First-principles data

According to transition-state theory on rev-vdW-DF2 on r²SCAN+rVV10 geometries, one CH4 molecule in a-SiO2 with a low mass density (remark: not checked against measurements; the glass is a bond-switching model; uncertain by an order of magnitude or more; a real film may be far more permeable) has a common logarithm of the infinite-dilution permeability in mol m⁻¹ s⁻¹ Pa⁻¹ at T = 25 °C (median of 5 supercells) of -18.8, a common logarithm of the infinite-dilution permeability in mol m⁻¹ s⁻¹ Pa⁻¹ at T = 200 °C (median of 5 supercells) of -17.1, a common logarithm of the infinite-dilution permeability in mol m⁻¹ s⁻¹ Pa⁻¹ at T = 400 °C (median of 5 supercells) of -16.2 and a common logarithm of the infinite-dilution permeability in mol m⁻¹ s⁻¹ Pa⁻¹ at T = 900 °C (median of 5 supercells) of -15.0.